[LDA] TiNiCuAl (P3̄m1, No. 164) (remark: doubtful: it includes the strain energy of another functional's geometry): formation enthalpy = -0.44 eV per atom
[GGA-PBEsol] LaMnRuP2 (F222): formation enthalpy = -1.05 eV per atom
[PET-OMat-S (machine-learned potential)] CuNiAl (P3m1, No. 156): formation enthalpy = -0.04 eV per atom
[HSE06] Ba₂MnB₂O₆ (C2/m, No. 12), spins ferromagnetic (remark: doubtful: it includes the strain energy of another functional's geometry): formation enthalpy = -2.74 eV per atom
[SevenNet-0 (machine-learned potential)] Cu₂HgGeSeTe₃ (Cm, No. 8): formation enthalpy = -0.17 eV per atom
[LDA] BaMg2Pd (Cmcm) (remark: doubtful: it includes the strain energy of another functional's geometry): formation enthalpy = -0.46 eV per atom
[r2SCAN+D3(BJ)] ZrSO (Pnma): formation enthalpy = -2.76 eV per atom
[GGA-PBEsol] ordered Sc₄.₅In₁.₅N (P3̄m1, No. 164): formation enthalpy = -0.96 eV per atom
[HSE06] CaLaYCu₆ (P6/mmm, No. 191) (remark: doubtful: it includes the strain energy of another functional's geometry): formation enthalpy = -0.14 eV per atom
[WC] TiRhCoGa (F4̄3m, No. 216) (remark: not the ground state; doubtful: it includes the strain energy of another functional's geometry): formation enthalpy = -0.68 eV per atom
[r²SCAN] TiPtAl₂ (P4/mmm, No. 123): formation enthalpy = -0.76 eV per atom
[r²SCAN] In₃Se₂S₂ (C2/m, No. 12): formation enthalpy = -0.65 eV per atom
[GGA-PBEsol] Zr₂RuCo (R3̄m, No. 166) (remark: not the ground state): formation enthalpy = -0.44 eV per atom
[rVV10] C₁₆H₁₂Se₂ (P2₁, No. 4): formation enthalpy = -0.04 eV per atom
[OFR2] ZrSc₅AlAs₂ (Amm2, No. 38) (remark: doubtful: it includes the strain energy of another functional's geometry): formation enthalpy = -0.75 eV per atom
[HSE06] Co2InAg3Ru4 (Amm2) (remark: doubtful: it includes the strain energy of another functional's geometry): formation enthalpy = 0.13 eV per atom
[HSE06] BaLa₂Nb₂O₉ (I4/mmm, No. 139): formation enthalpy = -3.23 eV per atom
[SCAN] FeAlSn (I4mm): formation enthalpy = 0.06 eV per atom
[GGA-PBEsol] Hf₂Zn₃Si (Fmmm, No. 69): formation enthalpy = -0.40 eV per atom
[SCAN+rVV10] SrVSbO6 (P-1), P-1 order with 67% unlike pairs (remark: doubtful: it includes the strain energy of another functional's geometry): formation enthalpy = -2.43 eV per atom
[r2SCAN+rVV10] Pb₃HgSe₄ (P4/mmm, No. 123) (remark: doubtful: it includes the strain energy of another functional's geometry): formation enthalpy = -0.51 eV per atom
[SevenNet-0 (machine-learned potential)] Zr₆PdBi₂ (P6̄2m, No. 189): formation enthalpy = -0.38 eV per atom
[r²SCAN] BaRu₂GeP (I4mm, No. 107): formation enthalpy = -0.80 eV per atom
[LDA] Rb₂TiBr₄I₂ (C2/m, No. 12): formation enthalpy = -1.97 eV per atom